Calculations on outward diffusion of H at the stepped Ru(10-15) surface (the most weakly bound atom of an adsorbed layer of 9.9 H atoms/nm² (10 per cell), with the others left on the surface, from its most stable site 2.15 to 4.3 Å deep to that up to 2.15 Å deep, no tunneling) with BEEF-vdW + harmonic transition-state theory on rescaled rev-vdW-DF2 geometries and vibrations (remark: not checked against measurements) yield a log10 of the rate constant in s⁻¹ (200 °C) of 5.2, a log10 of the rate constant in s⁻¹ (300 °C) of 6.5 and a log10 of the rate constant in s⁻¹ (400 °C) of 7.5.